compound; space group; case; functional; remark; result
Co₂NiAl₃; P3m1; -; EAM (force field); -; "elastic tensor component C44 36.89 GPa; polycrystalline Poisson's ratio ν (Hill average) 0.290; longitudinal wave speed cL in a polycrystal 4.845 km/s; transverse acoustic velocity vT in polycrystalline form 2.637 km/s; Debye temperature from elastic constants 365.4 K"
Ga₁₃P₂; R3̄m; -; PET-MAD-S 1.6 (machine-learned potential); -; "elastic tensor component C44 18.18 GPa; polycrystalline Poisson's ratio ν (Hill average) 0.305; longitudinal wave speed cL in a polycrystal 4.200 km/s; transverse acoustic velocity vT in polycrystalline form 2.226 km/s; Debye temperature from elastic constants 260.8 K"
Pd5AuBi; P4/mmm; -; PET-MAD-S 1.6 (machine-learned potential); -; "elastic tensor component C44 49.16 GPa; polycrystalline Poisson's ratio ν (Hill average) 0.369; longitudinal wave speed cL in a polycrystal 3.832 km/s; transverse acoustic velocity vT in polycrystalline form 1.746 km/s; Debye temperature from elastic constants 224.8 K"
CoPd₃Sn₄; P3̄m1; using the CoCu₃Sn₄ cell parameters; MACE-MPA-0 (machine-learned potential); -; "elastic tensor component C44 54.25 GPa; polycrystalline Poisson's ratio ν (Hill average) 0.379; longitudinal wave speed cL in a polycrystal 4.602 km/s; transverse acoustic velocity vT in polycrystalline form 2.029 km/s; Debye temperature from elastic constants 256.9 K"
Mn6CoAl; P4/mmm; -; SevenNet-l3i5 (machine-learned potential); -; "elastic tensor component C44 113.6 GPa; polycrystalline Poisson's ratio ν (Hill average) 0.263; longitudinal wave speed cL in a polycrystal 5.141 km/s; transverse acoustic velocity vT in polycrystalline form 2.916 km/s; Debye temperature from elastic constants 428.9 K"
Sc₂Ti₃N₄; P3̄m1; -; SevenNet-0 (machine-learned potential); -; "elastic tensor component C44 71.91 GPa; polycrystalline Poisson's ratio ν (Hill average) 0.263; longitudinal wave speed cL in a polycrystal 7.444 km/s; transverse acoustic velocity vT in polycrystalline form 4.222 km/s; Debye temperature from elastic constants 620.7 K"
AgAlZrSe4; I-4; -; PET-OMAD-S (machine-learned potential); -; "elastic tensor component C44 12.67 GPa; polycrystalline Poisson's ratio ν (Hill average) 0.335; longitudinal wave speed cL in a polycrystal 2.759 km/s; transverse acoustic velocity vT in polycrystalline form 1.375 km/s; Debye temperature from elastic constants 153.5 K"
Co₄Pd₄Ni; I4/mmm; -; MACE-MPA-0 (machine-learned potential); -; "elastic tensor component C44 109.2 GPa; polycrystalline Poisson's ratio ν (Hill average) 0.304; longitudinal wave speed cL in a polycrystal 5.253 km/s; transverse acoustic velocity vT in polycrystalline form 2.786 km/s; Debye temperature from elastic constants 392.7 K"
TlAt (thallium(I) astatide); Fm3̄m; -; PBEsol+SOC; -; "elastic tensor component C44 2.33 GPa; polycrystalline Poisson's ratio ν (Hill average) 0.334; longitudinal wave speed cL in a polycrystal 1.816 km/s; transverse acoustic velocity vT in polycrystalline form 0.906 km/s; Debye temperature from elastic constants 87.03 K"
Pt₂AuAl; P4/mmm; -; EAM (force field); doubtful: it relaxed to a cell whose proportions differ from the given one's by over 8%; "elastic tensor component C44 56.36 GPa; polycrystalline Poisson's ratio ν (Hill average) 0.399; longitudinal wave speed cL in a polycrystal 4.028 km/s; transverse acoustic velocity vT in polycrystalline form 1.649 km/s; Debye temperature from elastic constants 222.5 K"
Pt₃Pd₄; R3; -; EAM (force field); -; "elastic tensor component C44 57.08 GPa; polycrystalline Poisson's ratio ν (Hill average) 0.388; longitudinal wave speed cL in a polycrystal 4.633 km/s; transverse acoustic velocity vT in polycrystalline form 1.985 km/s; Debye temperature from elastic constants 272.6 K"
ScVCr₂O₆; R3; -; MACE-MPA-0 (machine-learned potential); not the ground state; "elastic tensor component C44 96.20 GPa; polycrystalline Poisson's ratio ν (Hill average) 0.310; longitudinal wave speed cL in a polycrystal 8.187 km/s; transverse acoustic velocity vT in polycrystalline form 4.299 km/s; Debye temperature from elastic constants 646.6 K"
LaZrCo₂Ge₂; P3̄m1; -; MACE-MPA-0 (machine-learned potential); -; "elastic tensor component C44 55.22 GPa; polycrystalline Poisson's ratio ν (Hill average) 0.262; longitudinal wave speed cL in a polycrystal 5.011 km/s; transverse acoustic velocity vT in polycrystalline form 2.845 km/s; Debye temperature from elastic constants 355.3 K"
HfZr₃Sb₂As₂; P3m1; -; PBEsol; -; "elastic tensor component C44 115.7 GPa; polycrystalline Poisson's ratio ν (Hill average) 0.272; longitudinal wave speed cL in a polycrystal 4.998 km/s; transverse acoustic velocity vT in polycrystalline form 2.799 km/s; Debye temperature from elastic constants 333.4 K"
GdNiAl₄Ge₂; R3̄m; -; MACE-MPA-0 (machine-learned potential); -; "elastic tensor component C44 37.83 GPa; polycrystalline Poisson's ratio ν (Hill average) 0.281; longitudinal wave speed cL in a polycrystal 5.025 km/s; transverse acoustic velocity vT in polycrystalline form 2.772 km/s; Debye temperature from elastic constants 345.6 K"
CaZnAsI; R3̄m; -; MACE-MPA-0+D3(BJ) (machine-learned potential); -; "elastic tensor component C44 10.43 GPa; polycrystalline Poisson's ratio ν (Hill average) 0.243"
TiAgCuAl; F4̄3m; using the ScAgCuAl cell parameters; r²SCAN; -; "elastic tensor component C44 61.55 GPa; polycrystalline Poisson's ratio ν (Hill average) 0.352"
K₂AgAuSe₂; P6̄m2; -; HSE06; -; "elastic tensor component C44 11.93 GPa; polycrystalline Poisson's ratio ν (Hill average) 0.296; longitudinal wave speed cL in a polycrystal 3.116 km/s; transverse acoustic velocity vT in polycrystalline form 1.676 km/s; Debye temperature from elastic constants 183.7 K"
Fe2ZnAl; I4/mmm; spins ferromagnetic; PBEsol; -; "elastic tensor component C44 93.29 GPa; maximum local spin moment 2.227 μB"
Fe3PtSi4; R3; -; PET-OMat-S (machine-learned potential); -; "elastic tensor component C44 81.22 GPa; polycrystalline Poisson's ratio ν (Hill average) 0.296; longitudinal wave speed cL in a polycrystal 6.070 km/s; transverse acoustic velocity vT in polycrystalline form 3.268 km/s; Debye temperature from elastic constants 476.3 K"
Pt₃AgCd₂; P4/mmm; -; PET-OMAD-S (machine-learned potential); -; "elastic tensor component C44 71.89 GPa; polycrystalline Poisson's ratio ν (Hill average) 0.364; longitudinal wave speed cL in a polycrystal 3.844 km/s; transverse acoustic velocity vT in polycrystalline form 1.776 km/s; Debye temperature from elastic constants 234.8 K"
CrSeO₆; P4/mmm; -; CHGNet 0.3.0 (machine-learned potential); -; "elastic tensor component C44 33.15 GPa; polycrystalline Poisson's ratio ν (Hill average) 0.238; longitudinal wave speed cL in a polycrystal 7.046 km/s; transverse acoustic velocity vT in polycrystalline form 4.131 km/s; Debye temperature from elastic constants 591.5 K"
Y₂Cr₃Al; R3̄m; -; PET-OMat-S (machine-learned potential); -; "elastic tensor component C44 35.08 GPa; highest phonon frequency at q = 0 for the cell used in the calculation 282.5 cm-1; polycrystalline Poisson's ratio ν (Hill average) 0.314; longitudinal wave speed cL in a polycrystal 4.285 km/s; transverse acoustic velocity vT in polycrystalline form 2.232 km/s; Debye temperature from elastic constants 280.6 K"
Fe4RhGa5; P4/mmm; -; PET-OMat-S (machine-learned potential); -; "elastic tensor component C44 87.19 GPa; polycrystalline Poisson's ratio ν (Hill average) 0.326; longitudinal wave speed cL in a polycrystal 5.298 km/s; transverse acoustic velocity vT in polycrystalline form 2.692 km/s; Debye temperature from elastic constants 387.3 K"
Cd₅SnS₅Se; P3m1; -; MACE-MPA-0 (machine-learned potential); -; "elastic tensor component C44 29.30 GPa; polycrystalline Poisson's ratio ν (Hill average) 0.323; longitudinal wave speed cL in a polycrystal 4.161 km/s; transverse acoustic velocity vT in polycrystalline form 2.127 km/s; Debye temperature from elastic constants 253.5 K"
NiAg₇; I4/mmm; -; MACE-MPA-0 (machine-learned potential); -; "elastic tensor component C44 45.79 GPa; polycrystalline Poisson's ratio ν (Hill average) 0.351; longitudinal wave speed cL in a polycrystal 3.617 km/s; transverse acoustic velocity vT in polycrystalline form 1.733 km/s; Debye temperature from elastic constants 225.1 K"
Cs₂LiCoF₆; P3̄m1; -; SevenNet-l3i5 (machine-learned potential); -; "elastic tensor component C44 3.79 GPa; polycrystalline Poisson's ratio ν (Hill average) 0.332; longitudinal wave speed cL in a polycrystal 2.894 km/s; transverse acoustic velocity vT in polycrystalline form 1.452 km/s; Debye temperature from elastic constants 186.2 K"
CrGaB₂O₆; R3̄; -; PET-OMat-S (machine-learned potential); -; "elastic tensor component C44 81.73 GPa; polycrystalline Poisson's ratio ν (Hill average) 0.259; longitudinal wave speed cL in a polycrystal 8.451 km/s; transverse acoustic velocity vT in polycrystalline form 4.818 km/s; Debye temperature from elastic constants 766.6 K"
ordered Sr₀.₂₅Ca₀.₇₅Ag; P3m1; -; PET-OMat-S (machine-learned potential); -; "elastic tensor component C44 10.38 GPa; polycrystalline Poisson's ratio ν (Hill average) 0.316; longitudinal wave speed cL in a polycrystal 2.909 km/s; transverse acoustic velocity vT in polycrystalline form 1.509 km/s; Debye temperature from elastic constants 157.5 K"
MnGa₂; P4/mmm; -; PET-OMat-S (machine-learned potential); -; "elastic tensor component C44 62.06 GPa; polycrystalline Poisson's ratio ν (Hill average) 0.220; longitudinal wave speed cL in a polycrystal 5.346 km/s; transverse acoustic velocity vT in polycrystalline form 3.202 km/s; Debye temperature from elastic constants 417.6 K"
Mg₃Hg₂S₃Te₂; I4̄m2; -; PET-MAD-S 1.6 (machine-learned potential); -; "elastic tensor component C44 24.36 GPa; polycrystalline Poisson's ratio ν (Hill average) 0.339; longitudinal wave speed cL in a polycrystal 3.811 km/s; transverse acoustic velocity vT in polycrystalline form 1.881 km/s; Debye temperature from elastic constants 207.6 K"
LaMnSbO6; P312; -; PET-OMat-S (machine-learned potential); -; "elastic tensor component C44 54.22 GPa; polycrystalline Poisson's ratio ν (Hill average) 0.321; longitudinal wave speed cL in a polycrystal 6.105 km/s; transverse acoustic velocity vT in polycrystalline form 3.136 km/s; Debye temperature from elastic constants 438.2 K"